Computed values

tetragonal YZrSn (#129) by r2SCAN+rVV10 => atomic volume 26.0 A^3/atom
hexagonal Laves phase HoOs2 by DFT-r2SCAN => atomic volume 17.6 A^3/atom
PrTh4N5 (I4/m) by DFT-r2SCAN => atomic volume 17.3 A^3/atom
rhombohedral TlTmTe2 (#166) by r2SCAN+rVV10 => atomic volume 33.4 A^3/atom